* C2OSZr8 in C2/m, No. 12: rev-vdW-DF2 (remark: doubtful: it includes the strain energy of another functional's geometry) energy of mixing from Zr4CO and Zr4CS in the P2/m structure 31.44 meV/atom